First-principles data

trigonal SSeTi (P-3m1, no. 164), P_{S} defect, 1 in 8
functional: PBE+D3(BJ)
D(E) averaged from about 0.4 eV below to about 0.4 eV above EF: 0.286 states/eV per atom

orthorhombic GeSi5W3 (Fmm2, no. 42)
functional: r2SCAN+SOC
D(E) averaged from about 0.4 eV below to about 0.4 eV above EF: 0.113 states/eV per atom

trigonal N3Ru2W (P3m1, no. 156), V_{Ru}^× defect (site 1 of 4), 48-atom cell
functional: r2SCAN
D(E) averaged from about 0.4 eV below to about 0.4 eV above EF: 0.504 states/eV per atom

CdI2-type iron(II) bromide
functional: r2SCAN
D(E) averaged from about 0.4 eV below to about 0.4 eV above EF: 0.700 states/eV per atom
spin polarization near the Fermi level: -100 %
highest spin moment of any atom: 3.487 Bohr magnetons
observed: ordered moment 4.4 μB (CdI2 type, for Fe, extrapolated to 0 K)